wurtzite GaN, point defect Ir_i, charge +2, spin 1/2, about Cs symmetry, nucleus: Ga with 3 N at 1.86 to 2.08 Å and 1 Ir at 2.33 Å, 2.33 Å from the atom with the most spin, mean of 2 alike by PBEsol on HSE06 geometries (remark: this charge is never the stable one) -> quadrupole coupling eQVzz/h of ⁶⁹Ga 59.4 MHz, net spin on the atom (in its Voronoi cell) 0.003 electrons